Calculated properties

1. wurtzite GaN, Sc_Ga–Mn_Ga pair, charge 0, spin 2, about Cs symmetry, nucleus: Ga with 4 N at 1.94 to 1.95 Å, 3.28 Å from the atom with the most spin, mean of 2 alike: PBEsol on HSE06 geometries ⁶⁹Ga quadrupolar coupling constant CQ 4.83 MHz, ∫(ρ↑ − ρ↓) dV over the atom's Voronoi cell 0.010 electrons